Computed values

intermetallic CrIr2Pt (P4/mmm, tetragonal) by r2SCAN → size of the spin moment per chromium atom with spin-orbit interaction included 2.59 μB, size of the spin moment per iridium atom with spin-orbit interaction included 0.27 μB, spin contribution to the total magnetic moment with SOC 1.97 μB per formula unit
intermetallic BaMgIrIn2 (P4/mmm, tetragonal) by r2SCAN → reflectivity at 450 nm 50 %, reflectivity at 550 nm 47 %, reflectivity at 633 nm 45 %, reflectivity at 650 nm 45 %
CaCuScTe2S (Cmcm) by r2SCAN → electron effective mass 0.57 m₀
SrNi2V2O8 (R-3) by r2SCAN+U → elastic modulus c15 6.4 GPa
lanthanum orthochromite (Imma, orthorhombic) by r2SCAN+U → magnetization M 0.0 Bohr magnetons per atom
intermetallic MoPd4 (I4/m, tetragonal) by r2SCAN → interband part of Im ε(ω) at a photon energy of 3 eV 20, interband part of Im ε(ω) at a photon energy of 5 eV 6.1
intermetallic IrPdPt2 (P4/mmm, tetragonal) by r2SCAN → formation enthalpy 0.0 eV atom⁻¹
nickel gallium arsenide Ni5GaAs (P4/mmm, tetragonal) by r2SCAN → formation enthalpy -0.3 eV atom⁻¹